Dy3GaS6 (Cmc21, no. 36) | r²SCAN | r2SCAN electron-phonon coupling constant λ at a doping of 0.1 electrons per atom 0.58 | ω_log (r2SCAN, electron doping of 0.1 e/atom) 14.6 meV | superconducting Tc from an anisotropic r2SCAN calculation with 0.1 extra electrons/atom 3.3 K | r2SCAN superconducting Tc for n-type doping of 0.1 electrons/atom 3.2 K
PrP5 (P21/m) | r²SCAN | r2SCAN electron-phonon coupling constant λ at a doping of 0.1 electrons per atom 0.38 | ω_log (r2SCAN, electron doping of 0.1 e/atom) 20.2 meV | superconducting Tc from an anisotropic r2SCAN calculation with 0.1 extra electrons/atom 0.6 K | r2SCAN superconducting Tc for n-type doping of 0.1 electrons/atom 0.6 K